Simulation summary

Within r²SCAN+SOC, the IrPt(100) surface [P4/nmm, no. 129] (6.8 Å film) is found to have a D(E) averaged from about 0.2 eV below to about 0.2 eV above EF of 1.387 states/eV per atom. Cu substituting for Zn in TiAuZnGa [Pmmm] (1 in 8) was studied in BEEF-vdW, where its D(E) averaged from about 0.4 eV below to about 0.4 eV above EF equals 0.652 states/eV per atom. The (11-20) surface of Cs3GaF6 [R-3] (6.7 Å film) was studied in HSE06, where its electron affinity χ equals 1.18 eV. Within EV93, the CaAuZn3(100) surface [I4mm, no. 107] (8.1 Å film) is found to have a work function of 3.08 eV. Within r²SCAN+D3(BJ), Pt2SSe2Te [Pm] is found to have a D(E) averaged from about 0.4 eV below to about 0.4 eV above EF of 0.234 states/eV per atom. Within PET-OMat-S (machine-learned potential), MgAgInS3 [Cm] is found to have a volume per atom of 24.5 A^3/atom. A neutral Ge interstitial (Ge_{i}) in Sc4GeCBi [P21/m, no. 11] (28-atom cell, from the pure elements) was studied in PET-OMAD-S (machine-learned potential), where its formation energy equals 0.77 eV. the Sr2Bi2O2Se3(010) surface [C2/m, no. 12] (4.1 Å film) was studied in r2SCAN, where its electron affinity χ equals 2.69 eV.